Calculated properties

## c-Si, Rh_i center, most stable geometry for each charge state
HSE06 results
remark: it may have changed its form
thermodynamic transition level 0/-1 above the valence band edge for -2% biaxial strain on (001), in the most stable defect orientation: 0.562 eV

## zinc-blende GaP, H_i center, most stable geometry for each charge state
HSE06 results
remark: it may have changed its form; not checked against measurements
thermodynamic transition level +1/-1 above the valence band edge for -2% biaxial strain on (001), in the most stable defect orientation: 1.182 eV

## zinc-blende AlAs (space group F-43m), v_Al-v_As associate, most stable geometry for each charge state
HSE06 results
remark: it may have changed its form; not checked against measurements
thermodynamic transition level 0/-2 above the valence band edge for -2% biaxial strain on (001), in the most stable defect orientation: 0.954 eV
CTL (0/-2) from the valence band edge at -1% strain, [110] uniaxial loading, most favourable orientation: 1.087 eV

## zinc-blende SiGe (space group F-43m), Ga on Si's site next to interstitial H, an ordered alloy, in its lowest form at each charge
HSE06 results
remark: the pair may not be bound; a charge isn't stable at this strain; not checked against measurements
thermodynamic transition level 0/-2 above the valence band edge for -2% biaxial strain on (001), in the most stable defect orientation: 0.912 eV
thermodynamic transition level 0/-2 above the valence band edge for +2% biaxial strain on (001), in the most stable defect orientation: 0.924 eV
CTL (0/-2) from the valence band edge at +1% strain, [110] uniaxial loading, most favourable orientation: 1.028 eV

## cubic In2O3, N_O center, most stable geometry for each charge state
HSE06 results
remark: the supercell may bias an open shell's anisotropy; it may have changed its form; not checked against measurements
thermodynamic transition level +2/0 above the valence band edge for -2% biaxial strain on (001), in the most stable defect orientation: 1.492 eV